First-principles data

fcc Cu(111) / D022 Al3Ta(112) junction, stack order bottom → top, 15:3 coincidence-lattice match, strained by at most 2.4%, twist angle 11° between consecutive crystals' close-packed rows by r2SCAN (remark: an idealized interface) => interlayer spacing between the lower Cu and the upper Al₃Ta 2.19 Å, smallest Cu–Al spacing between the lower Cu and the upper Al₃Ta 2.37 Å, smallest Cu–Ta spacing between the lower Cu and the upper Al₃Ta 2.50 Å
CsCl-type NiAl(110) / Al-terminated θ-CuAl2(110) junction, bottom-up, matched 7:4 in-plane cells, ≤ 2.6% lattice strain, aligned close-packed directions by r2SCAN (remark: an idealized interface; a lower structure may exist) => interlayer spacing (between the lower NiAl and the upper CuAl2) 1.40 Å, shortest Al-Al distance (between the lower NiAl and the upper CuAl2) 2.61 Å, minimum Al–Cu separation between the underlying NiAl and the overlying CuAl₂ 2.49 Å, minimum Ni–Al separation between the underlying NiAl and the overlying CuAl₂ 2.44 Å, minimum Ni–Cu separation between the underlying NiAl and the overlying CuAl₂ 2.49 Å